DFT results

When the reaction [C6H6N]* + Mo(NtBu)2(NMe2)2 → NMe2* + [C6H6N]Mo(NtBu)2(NMe2)* (Mo(NtBu)2(NMe2)2 = bis(tert-butylimido)bis(dimethylamido)molybdenum) at a full inhibitor layer of aniline (bound by aniline → C6H6N* + ½ H2; 2.6 per nm²), less one molecule per cell, on bare Mo(110) (1.54 nm² cell) is calculated with optB88-vdW//r2SCAN+rVV10 (remark: not checked against measurements), the E(adsorbed products) − E(separated reactants) is -1.88 eV.
When the reaction Mo(NtBu)2(NMe2)2 → Mo(NtBu)2(NMe2)* + NMe2* (Mo(NtBu)2(NMe2)2 = bis(tert-butylimido)bis(dimethylamido)molybdenum) at a full inhibitor layer of acetic acid (bound by AcOH → C2H3O2* + ½ H2; 5.6 per nm²), less one molecule per cell, on bare TiN(100) (1.78 nm² cell) is calculated with optB88-vdW//r2SCAN+rVV10 (remark: not checked against measurements), the E(adsorbed products) − E(separated reactants) is -0.10 eV.
We ran r2SCAN+rVV10//rev-vdW-DF2 on *CH2C(O)CHC(CH)O + *O → *CH2C(O)CHC(C)O + *OH on Co(0001) (remark: not checked against measurements; its magnetic state may differ from rev-vdW-DF2's) and found that its reaction energy with each species adsorbed separately is 0.37 eV.
We ran r2SCAN on r2SCAN+rVV10 geometries on the reaction Hf-N + HF → Hf-F + H-N of one molecule with one Hf-N bond in amorphous Hf2Si2O5N2 (at one 2 Å bond picked as typical, with the attacked Hf bonded to 5 O and 1 N, and the leaving N to 2 Si and 1 Hf at angles of 100° and 139° to the bond) (remark: the same calculation in r2SCAN+rVV10 missed its lab check on reaction energies; a learned potential made the glass; other bonds change too; the search is unsure in glasses with a metal; the molecule splits at another bond first; the attacked bond doesn't fully break) and found that its Δ_rE relative to the infinitely separated molecule and glass, negative if exoergic is -0.48 eV.